PBEsol predicts that Y2Sc5GaN8 (space group P4/mmm, #123) ((001)-plane biaxial strain: -1%) has a strain along the (001) plane normal of 0.606 %.
HSE06@PBE predicts that CdZnTe2 (space group P-4m2, #115) has a computed lowest direct bandgap of 1.492 eV.
PBEsol gives NbTaV2Si4 (space group Pmmm, #47) a unit-cell parameter a of 3.357 angstrom, a b-axis length of 4.443 angstrom, a c of 7.588 angstrom, a theoretical density of 7.162 g/cc and a mean nearest-neighbor separation of 2.510 angstrom.
rev-vdW-DF2 gives WSeTe (space group R3m, #160) an E_form of -0.27 eV per atom.
PBE+D3(BJ) gives Hf3S4Se2 (space group P-3m1, #164) ((0001)-plane biaxial strain: +1%) a unit-cell parameter a of 3.674 angstrom, a c of 17.53 angstrom, a theoretical density of 6.661 g/cc, a mean nearest-neighbor separation of 2.587 angstrom, a shortest Se–X distance (X in the first shell) of 2.657 angstrom and a largest Se–ligand distance in the first coordination shell of 2.657 angstrom.
r2SCAN gives In2YAlN4 (space group Ama2) a volume per atom of 14.7 Å³ per atom.
r2SCAN predicts that Pb4Nb2O9 (space group P-3m1, #164) (P = 4 GPa) has a volume per atom of 15.3 Å³ per atom.
PW91 predicts that MgGeAs2 (space group Pna21, #33) has a mh* (harmonic average over directions) of 0.166 mₑ.
PET-OMAD-S (machine-learned potential) gives SiGe (space group Imm2, #44) ((010)-plane biaxial strain: +1%) a strain energy of 2.092 meV atom⁻¹ and a mean in-plane normal stress in the tension-positive convention of 1.572 GPa.
PBE predicts that LaLuNi2O6 (space group Imm2, #44) (FM spin arrangement) has a computed bandgap of 0.00 eV.
LDA gives HfW (space group Cmmm, #65) a volume per atom of 17.3 Å³ per atom.
MACE-MPA-0 (machine-learned potential) gives Ga3Al2Sb5 (space group R3m, #160) (uniaxial ε_[1-100] = +3%, ε⊥ = 0) a strain energy of 7.327 meV atom⁻¹ and a uniaxial stress σ (positive in tension) of 2.559 GPa.
PBE predicts that FePt2Ni9 (space group P4/mmm) (+2% uniaxial strain along [001], other dimensions held) has a computed bandgap of 0.00 eV.
PBEsol gives TaNbCo4 (space group F-43m, #216) (remark: doubtful) a highest spin magnetic moment among all atomic sites of 0.143 μ_B.
PBEsol gives cubic SrRuO3 a theoretical density of 6.577 g/cc, a mean nearest-neighbor separation of 2.117 angstrom, a unit-cell parameter a of 3.910 angstrom and a mean distance d_avg of the 6 nearest atoms from the Ru site of 1.955 angstrom. Experiment gives SrRuO3 (orthorhombic perovskite, Pnma) a density of 6518 kg/m³, or 6.518 g/cm³.
MACE-MPA-0 (machine-learned potential) predicts that Mn6CuAl (space group P4/mmm, #123) has a wavenumber of the lowest-lying optical phonon at the Brillouin zone centre (negative if imaginary) of 117.3 1/cm.